gaseous trimethyl(methylcyclopentadienyl)platinum (Pt(MeCp)Me3), C atom (bonded to 3 H and Pt; one of 3 alike), isolated, in vacuum by r2SCAN ΔSCF on r2SCAN+rVV10 geometries (remark: its lab check passed, but lacked some of these elements) → EB(C 1s) (E_vac = 0, calibrated to one experimental line) 289.27 eV, C 1s binding energy shift relative to C bonded to 4 H in gas-phase CH4 -1.57 eV, initial-state C 1s chemical shift referenced to C bonded to 4 H atoms in the free CH4 molecule 0.10 eV, electronic relaxation part of the carbon 1s XPS shift, referenced to C attached to 4 H in CH4 vapour -1.67 eV
short-circuited Pd/PbTiO3/Pd heterostructure (tetragonal P4mm film, all layers (001)-oriented), 16 cation planes thick, ending in TiO2 below and PbO above, fcc Pd strained to fit the film, abrupt single-domain model by PBEsol on r2SCAN+rVV10 geometries (remark: not checked against measurements; carriers spilled into the film in r2SCAN+rVV10, so barriers and fields reflect a pinned band edge, not the interface; such voltages were far off in lab checks, mostly with the wrong sign) → built-in bias from the top-minus-bottom electron barrier difference at zero electric displacement 0.69 V